Calculated properties

| Formula | Theory | Remark | E − E(Cm) [meV atom⁻¹] |
|---|---|---|---|
| zincblende Si<sub>0.5</sub>Ge<sub>0.5</sub> | revPBE | doubtful: it includes the strain energy of another functional's geometry | 8.69 |